DFT results

Within PET-OMAD-S (machine-learned potential), SnZnSe2 in Cm is found to have a volume per atom of 27 Å³ per atom.
Cs2PbBr4 in C2/m (+1% biaxial strain in the (010) plane) was studied in r2SCAN, where its E_strain equals 0.667 meV/atom and its average in-plane stress (tensile positive) equals 0.263 GPa.